Computed values

We ran r2SCAN+U+rVV10 on Rb₂NiHCl₆ [C2/m] and found that its Cl 3p orbital occupancy per atom is 5.5 and its band center ε_3p − E_VBM of occupied Cl states is -1.38 eV.
We ran r2SCAN+U on Na₂CeCoF₈ [P2/m] and found that its computed E_g^dir is 0.78 eV.
We ran r²SCAN on RhPt3Al2 [Pmc21] and found that its bandgap calculated with spin–orbit coupling (SOC) is 0.00 eV.
When Ba2PtCu6Ga [R-3m] is calculated with r²SCAN, the cell volume per atom is 19.8 Å^3/atom.